Calculated properties

Cd$_2$SnPbGe$_2$P$_2$As$_2$ (P1, No. 1) by MACE-MPA-0 (machine-learned potential) (remark: without LO-TO splitting) => highest-frequency Γ mode without LO–TO splitting 284 cm^-1
H$_4$SnP$_2$F$_2$ (C2/m, No. 12), -3% (001) biaxial strain by HSE06+D3(BJ) (remark: without LO-TO splitting) => highest-frequency Γ mode without LO–TO splitting 2524 cm^-1
ZrNiCuSi2 (I-4m2), -2.4% uniaxial strain along [100] by SevenNet-l3i5 (machine-learned potential) (remark: without LO-TO splitting) => highest-frequency Γ mode without LO–TO splitting 496 cm^-1
Rh2ZnB2 (I4/mmm) by GGA-PBEsol (remark: without LO-TO splitting) => highest-frequency Γ mode without LO–TO splitting 688 cm^-1
CaRuNiGa$_2$ (I$\bar{4}$m2, No. 119) by GGA-PBEsol (remark: without LO-TO splitting) => highest-frequency Γ mode without LO–TO splitting 291 cm^-1
ScYN$_2$ (P4mm, No. 99) by r2SCAN meta-GGA (remark: without LO-TO splitting) => highest-frequency Γ mode without LO–TO splitting 677 cm^-1
HgHf$_2$Ti (P4/mmm, No. 123) by r2SCAN meta-GGA (remark: without LO-TO splitting) => highest-frequency Γ mode without LO–TO splitting 237 cm^-1
sudovikovite (platinum diselenide) by r2SCAN+D3(BJ) (remark: without LO-TO splitting) => highest-frequency Γ mode without LO–TO splitting 228 cm^-1